Compound  Space group  Case  Method  Result
PtCu3  Fmmm, No. 69  -  DFT (PBEsol)  lattice constant a 5.235 Å; lattice constant b 5.239 Å; lattice constant c 7.207 Å; density 12.96 g/cm³; mean distance to the nearest neighbour 2.584 Å; mean distance from Cu to its 12 nearest neighbours 2.595 Å
SrAg2GaSn (010) surface  Imm2, No. 44  9.0 Å film  vdW-DF3-opt2  density of states within about 0.2 eV of the Fermi level 0.591 states/eV per atom
FePt2Zn (110) surface  P4/mmm, No. 123  9.8 Å film  DFT-LDA  density of states within about 0.2 eV of the Fermi level 0.743 states/eV per atom; spin polarisation near the Fermi level -45.77 %; largest spin moment on one atom 2.954 μB
RuPdSb  F-43m, No. 216  -  PET-OMAD-S (machine-learned potential)  shear modulus (Hill average) 53.31 GPa; Young's modulus (Hill average) 144.1 GPa; elastic constant C11 236.7 GPa; elastic constant C12 123.8 GPa; elastic constant C44 51.29 GPa; Poisson's ratio (Hill average) 0.351